| formula | case | functional | remark | Cl-Mg ICOHP (avg.), added Cl attached to 3 Mg [eV] | mean ICOBI per Cl–Mg bond, added Cl with 3 Mg neighbors |
|---|---|---|---|---|---|
| hydroxylated MgO(111) (13.1 bridging OH/nm²) after OH → Cl exchange at 6.6 sites per nm² | 0.92 nm² surface cell | r²SCAN+rVV10 | from a provisional projection | -1.28 | 0.15 |